Calculations on YIn2Al2N5 (space group Cm) with PBE yield a calculated band gap of 1.16 eV.